First-principles data

formula	symmetry	case	theory	remark	result
interstitial molecular N₂ in amorphous indium gallium oxide (In:Ga = 3:1)	-	total charge 0, nitrogen present as molecular N₂, not bound to any metal atom	r2SCAN	a learned potential made the glass	N–N bond length 1.097 angstrom; harmonic wavenumber of the highest localised defect vibration (host immobilised) 2354 cm^-1; average Bader charge of those N atoms -0.06 e
gas-phase dissociative electron attachment e⁻ + AlMePh → AlPh⁻ + CH3	-	-	r2SCAN-D4//ωB97X-D3(BJ)	not checked against measurements	minimum energy thermochemically required for the reaction at 0 K 1.46 eV
transition state of the gas-phase reaction Hf(MeCp)2(CH3)2 + B(OH)(OSiH3)2 → Hf(OB(OSiH3)2)(MeCp)2(CH3) + CH4	-	singlet path; second reactant: a molecular model of boron's hydroxyl; surface modeled: silica	ωB97X-D3(BJ)	-	r(H–C) for the bond being formed 1.50 angstrom; Mayer bond order of the forming H-C bond 0.38
second transition state in the aqueous cleavage of the Si-O bond of Si(OH)3-OPO(OH)2 (a cluster model of phosphosilicate glass) by HF	-	3 further explicit waters, etchant at 1 mol/L, associative path; at this point: Si-O breaks	B3LYP-D4/C-PCM	-	silicon–oxygen separation along the bond to the leaving group 2.303 angstrom; imaginary-mode frequency ν_i (magnitude) 133 cm^-1
InCl3 adsorbed on bare Ge(100), with buckled dimers (p(2×2))	-	coverage 0.78 per nm², reacted: split into In (unbound) and 3 × Cl (on Ge), 3 In-Cl bonds opened	r2SCAN+rVV10	this method missed its lab check; counts from the monomer, though the vapour can be largely dimers; other products may be lower	reactive adsorption energy from the gas (negative if exothermic) -3.08 eV
centrosymmetric orthorhombic (Pbcn) ZrO₂ with Sc dopants on 12.5% and Ta dopants on 12.5% of the metal sites	-	fully relaxed, single Zr₂₄Sc₄Ta₄O₆₄ SQS	r2SCAN	not checked against measurements	theoretical band gap E_g (counting any defect levels) 4.59 eV
amorphous Si3N4 with 4.3 NH2 and 4.3 NH per nm²	-	methoxo(methyl)bis(methylcyclopentadienyl)hafnium adsorbed on a full inhibitor layer of acetic acid (bound by AcOH + NH2* → C2H3O2* + NH3; 4.3 per nm²), 1.16 nm² cell, gas at 10 Pa	transition-state theory on r2SCAN+rVV10	not checked against measurements; one patch of a glass that a learned potential made; the slab has a lower form; with estimated vibrations	log10 of the equilibrium fractional coverage by the intact molecule at 250 °C, ignoring reactions -7.5
the reactant complex of the gas-phase reaction MoOF4 + Si(CH3)(OSiH3)3 → MoO(CH3)F3 + SiF(OSiH3)3	-	singlet; second reactant: a molecular model of a methyl; surface modeled: a low-k organosilicate	ωB97X-D3(BJ)	-	relative entropy at 298 K and 1 bar (vs. separated reactants) -186.6 J/(mol K); Mo–O distance for the extra bond between the two reactants 2.40 angstrom; MBO(Mo–O) for the additional bond between reactants 1 and 2 0.22; overall charge on the first reactant's atoms by Hirshfeld (stockholder) partitioning -0.03 e
hcp Ru(0001) / D022 Al3Ta(112) junction	-	sequence from the lowest layer up, 13:3 near-coincidence of surface cells, strains within 2%, 21° rotation between one crystal's close-packed rows and the next's	r2SCAN	an idealized interface	σ_Bader(Ru, bottom) -8.2 e/nm²; net Bader charge per area of the upper Al₃Ta 8.2 e/nm²
BH₂OH adsorbed on the W(110) surface	-	-	detailed balance with unit sticking on optB88-vdW//rev-vdW-DF2	the same calculation in rev-vdW-DF2 missed its lab check on binding energies	desorption rate constant at 200 °C, log10(k/s⁻¹) -5.2; desorption rate constant at 300 °C, log10(k/s⁻¹) -1.2; desorption rate constant at 400 °C, log10(k/s⁻¹) 1.6
m-zirconia	-	Cl-vacancy pair (Cl(O)–V(O)), at the lowest point of the migration energy curve	HSE06	a rival form or path lies close; not checked against measurements	ΔV_rel (q = +1, E_F = E_V) 3.1 Å3; defect relaxation volume in charge state +1 at E_F = E_CBM 2.5 Å3
O-vacancy defect in a-In-Ga-Zn-O of metal composition In:Ga:Zn = 2:3:1 (atomic)	-	mean over samples	DD-PBE0 + transition-state theory with r2SCAN prefactors	a learned potential made the glass; not checked against measurements	activation energy for defect diffusion (charge +2, 100–400 °C) 1.53 eV
α-cristobalite SiO2(101) with 4.9 single silanols per nm²	-	ordered monolayer of the silanetriol C7H10O3Si (O-H* + R-Si(OH)3 → O-Si(OH)2R* + H2O, R = benzyl)	BEEF-vdW on rev-vdW-DF2 geometries	not checked against measurements; the silanes aren't cross-linked; a small difference, which magnifies errors	reaction energy per additional molecule as coverage goes from 2.45 to 4.90 nm⁻² (negative if favourable) 0.0 eV
the product complex of the gas-phase reaction Al(CH3CH(CH3)O)(CH3)2 + Si(OCH3)(OSiH3)3 → Al(OSi(OSiH3)3)(CH3)2 + CH3CH(CH3)OCH3	-	singlet; second reactant: a molecular model of a methoxy group; surface modeled: silica	ωB97X-D3(BJ)	-	C-O bond distance (bond that forms during the reaction) 1.43 angstrom; Mayer bond order of the new C–O bond made by the reaction 0.85
CH₂NH₂ on Al-terminated gamma-TiAl(110)	-	-	r2SCAN+rVV10//rev-vdW-DF2	the same calculation in rev-vdW-DF2 missed its lab check; the slab's lower magnetic state isn't used	formation energy relative to CH₄(g), NH₃(g) and H₂(g) 0.70 eV
polar orthorhombic (Pca21) HfO2 with In on 12.5% of the cation sites and Nb on 12.5% of the cation sites	-	stress-free, one quasi-random Hf24In4Nb4O64 cell, single domain, axis 1 the long one and 3 along the polarization as counted from fluorite	r2SCAN+rVV10	not checked against measurements	elastic constant C11 344 GPa; elastic constant C22 392 GPa; elastic constant C33 382 GPa; elastic constant C23 129 GPa; elastic constant C13 97 GPa; elastic constant C12 135 GPa
α-Al2O3	R-3c	Cu on Al's site	DD-RSH-CAM	the carriers may be the host's own; a charge may not be stable; this method missed its lab check	most positive stable charge state 2 e
HfZrO4	Pc	C on O's site next to interstitial H, polar orthorhombic phase, Hf and Zr in alternate (001) planes, charge +3, on the O site with 2 Zr at 2.04 to 2.16 Å and 1 Hf at 2.13 Å	r2SCAN	-	O Bader charge (one atom, 3.4 Å from the defect center) -1.32 e; O Bader charge (one atom, 3.8 Å from the defect center) -1.31 e; O Bader charge (one atom, 4.0 Å from the defect center) -1.31 e; O Bader charge (one atom, 4.9 Å from the defect center) -1.33 e
antipolar orthorhombic (Pbca) Hf₀.₅Zr₀.₅O₂ doped with 6.25 cat.% Si	-	epitaxially strained to the (001) plane of the polar phase at +3% biaxial strain, in its own lowest-energy orientation, single Hf₁₅Zr₁₅Si₂O₆₄ SQS	r2SCAN+rVV10	-	effective coordination number of Si 3.9; mean bond length of silicon atoms 1.676 angstrom; effective coordination number of Hf 6.6; mean bond length of hafnium atoms 2.151 angstrom; effective coordination number of Zr 6.6; mean bond length of zirconium atoms 2.161 angstrom
polar orthorhombic (Pca21) Hf0.5Zr0.5O2 with In on 12.5% of the cation sites and Ta on 12.5% of the cation sites	-	stress-free, one quasi-random Hf12Zr12In4Ta4O64 cell, uniform polarization reversal with oxygen crossing the cation planes, through Pbcm	r2SCAN+rVV10	-	mean anion displacement between the two polarization states, relative to the cations 0.697 angstrom; average dynamical charge per anion along the switching path -2.03 e
tetragonal (P42/nmc) Hf0.5Zr0.5O2 with Yb on 18.8% of the cation sites and compensating vacancies on 4.69% of the O sites	-	stress-free, one quasi-random Hf13Zr13Yb6O61 cell	HSE06 on r2SCAN+rVV10 geometries	not checked against measurements; the polar phase is strongly distorted; nearer to cubic than to tetragonal; 4f levels left out	shift of the highest occupied level from its position in the polar Pca2_1 phase, using anion alignment -0.05 eV; conduction band edge relative to that of the polar Pca21 phase, with levels aligned at the anions 0.60 eV
an N dangling bond (backed by three Ga) near the interface of SiO2 on the polar faces of Al0.25Ga0.75N	-	1.1 Å into the Al0.25Ga0.75N from interface 2, the N face, (000-1), of Al0.25Ga0.75N against SiO2	HSE06	one site in one model	net magnetic moment (spin only) in charge state 0 1 μ_B; nearest-neighbour distance of the N atom (N–Ga), q = 0 1.903 angstrom; IAO atomic charge of N for the defect in charge state 0 -0.58 e; maximum on-site spin moment from Hirshfeld partitioning, on N, charge state 0 0.74 μ_B
LaF3(0001)	-	ligand transfer F* + Hacac → acac* + HF, which hands acac to a top La atom (originally bonded to 9 F), 1.33 nm² cell	HSE06-D3(BJ)//r2SCAN+rVV10	r2SCAN+rVV10 missed its lab check on barriers; a higher saddle may lie on the way; a lower path may exist; other bonds change too; the product has a lower form	overall barrier including desorption (largest rise from any state to a later one) 1.60 eV
NiAl(110) slab with one Ga atom substituted at the Ni site 0.2 Å below its Al/Ni-terminated surface	-	Ga displaced from the lattice site after relaxation	rev-vdW-DF2	this method missed its lab check on pure metals	incorporation energy of Ga in place of Ni (Ga supplied by gaseous GaH₃ minus 3/2 H₂, removed atom added to the ferromagnetic Ni crystal) -1.22 eV; segregation energy relative to the equivalent site 4.2 Å below the surface (negative if this site is favored) -1.65 eV